| Crystal | Space group | System | Theory | Remark | Result |
|---|---|---|---|---|---|
| CoAg3Cu2 | P3m1 | (11-20) surface, 8.2 Å film | DFT-HSE06 | - | density of states within about 0.2 eV of the Fermi level 0.300 states/eV per atom; spin polarisation near the Fermi level -1.15 %; largest spin moment on one atom 2.059 μB |
| Ag3La4Pd | P4/mmm | - | r²SCAN+rVV10 | - | density of states within about 0.2 eV of the Fermi level 0.963 states/eV per atom |
| Rh2ScSi | I4/mmm | (100) face, slab thickness = 8.2 Å | DFT-HSE06 | - | density of states within about 0.2 eV of the Fermi level 0.282 states/eV per atom |
| H2O5V2 | C2/m | (100) face, slab thickness = 11.9 Å | GAM | - | density of states within about 0.2 eV of the Fermi level 0.436 states/eV per atom; spin polarisation near the Fermi level 100 %; largest spin moment on one atom 1.430 μB |
| gamma-HZr | P4_2/mmc | (101) face, slab thickness = 8.1 Å | DFT (LDA) | - | density of states within about 0.2 eV of the Fermi level 0.824 states/eV per atom |
| In2Ir2La | I4/mmm | (100) face, slab thickness = 8.6 Å | DFT-PBEsol | - | density of states within about 0.2 eV of the Fermi level 0.658 states/eV per atom |
| MnNi5Pt4 | P4/m | (101) face, slab thickness = 9.2 Å | DFT-PBEsol | - | density of states within about 0.2 eV of the Fermi level 1.456 states/eV per atom; spin polarisation near the Fermi level -35.33 % |
| CoNi2Al2 | I4/mmm | (001) surface, 7.2 Å film | r²SCAN+rVV10 | - | density of states within about 0.2 eV of the Fermi level 0.674 states/eV per atom |
| Mg2Pd3Sb | - | film with its surfaces parallel to the (11-20) planes, thickness t ≈ 9 Å (ordered-cell indices), Ca substitution at the outermost Mg sites | DFT-r2SCAN | - | density of states within about 0.2 eV of the Fermi level 0.413 states/eV per atom |
| Al5CuRh4 | P4/mmm | (110) face, slab thickness = 8.4 Å | r²SCAN+SOC | - | density of states within about 0.2 eV of the Fermi level 0.417 states/eV per atom |
| Ag2CuSe4Sn | I-4 | (100) face, slab thickness = 5.9 Å | DFT-r2SCAN | - | density of states within about 0.2 eV of the Fermi level 0.461 states/eV per atom |
| Au2Cu | P-62m | (10-10) face, slab thickness = 19.5 Å | DFT-r2SCAN | - | density of states within about 0.2 eV of the Fermi level 0.282 states/eV per atom |
| MnIr2Al4 | R-3m | (0001) surface, 13.4 Å film | MVS | - | density of states within about 0.2 eV of the Fermi level 0.366 states/eV per atom; spin polarisation near the Fermi level -48.01 %; largest spin moment on one atom 3.606 μB |
| FeIr2 | C2/m | (100) surface, 9.3 Å film | DFT-HSE06 | not the ground state | density of states within about 0.2 eV of the Fermi level 0.548 states/eV per atom; spin polarisation near the Fermi level -18.81 %; largest spin moment on one atom 3.523 μB |
| BaAu5 | P6/mmm | (10-10) surface, 8.0 Å film | HISS | - | density of states within about 0.2 eV of the Fermi level 0.455 states/eV per atom |
| Mg2ScZn | P4mm | (110) face, slab thickness = 17.8 Å | HSEsol | - | density of states within about 0.2 eV of the Fermi level 0.443 states/eV per atom |
| Sc3Ta2NbC6 | - | (010) film, about 14 Å thick ({11-20} on the underlying hexagonal axes) | DFT-HSE06 | - | density of states within about 0.2 eV of the Fermi level 0.168 states/eV per atom |
| Rh2NiSn | Fm-3m | (110) surface, 4.3 Å film | DFT-r2SCAN | - | density of states within about 0.2 eV of the Fermi level 0.940 states/eV per atom; spin polarisation near the Fermi level -59.20 %; largest spin moment on one atom 1.092 μB |
| Au2InSb | P-6m2 | (11-20) face, slab thickness = 6.5 Å | sX-LDA | doubtful | density of states within about 0.2 eV of the Fermi level 0.502 states/eV per atom |
| CoGa4LaRh2 | R-3m | - | DFT-HSE06 | - | density of states within about 0.2 eV of the Fermi level 0.286 states/eV per atom |
| Au4Si | C2221 | (100) surface, 11.7 Å film | DFT-PBEsol | - | density of states within about 0.2 eV of the Fermi level 0.222 states/eV per atom |
| Mo4TaW2 | I4mm | (110) face, slab thickness = 8.9 Å | DFT-r2SCAN | doubtful | density of states within about 0.2 eV of the Fermi level 0.745 states/eV per atom |
| La2AgCu | Pmc21 | (110) surface, 11.0 Å film | DFT-HSE06 | - | density of states within about 0.2 eV of the Fermi level 0.716 states/eV per atom |
| CoCu2Pt | P4mm | - | DFT-HSE06 | - | density of states within about 0.2 eV of the Fermi level 0.326 states/eV per atom; spin polarisation near the Fermi level -29.84 %; largest spin moment on one atom 2.280 μB |
| GaHfRu | P-62m | (10-10) face, slab thickness = 6.1 Å | DFT-r2SCAN | - | density of states within about 0.2 eV of the Fermi level 0.984 states/eV per atom |
| Ir2CuZn | P4mm | (110) surface, 5.7 Å film | DFT-PBEsol | - | density of states within about 0.2 eV of the Fermi level 0.911 states/eV per atom |
| Hf3Zn2 | P4/mmm | (101) face, slab thickness = 9.5 Å | HISS | - | density of states within about 0.2 eV of the Fermi level 0.595 states/eV per atom |
| LaNb2Al4 | I4/mmm | (100) surface, 7.0 Å film | SG4 | - | density of states within about 0.2 eV of the Fermi level 0.811 states/eV per atom |
| Al5Ti6W | Cmmm | (010) face, slab thickness = 18.5 Å | DFT-PBEsol | - | density of states within about 0.2 eV of the Fermi level 0.996 states/eV per atom |
| Hg2ORb4 | C2/m | - | DFT-r2SCAN | doubtful | density of states within about 0.2 eV of the Fermi level 0.286 states/eV per atom |
| MnFeSi2 | P21 | (100) surface, 8.9 Å film | DFT-r2SCAN | - | density of states within about 0.2 eV of the Fermi level 0.568 states/eV per atom; spin polarisation near the Fermi level -37.40 %; largest spin moment on one atom 3.253 μB |
| InPt2Ti2 | P4/mbm | (100) face, slab thickness = 11.0 Å | vdW-DF-C09 | - | density of states within about 0.2 eV of the Fermi level 1.020 states/eV per atom |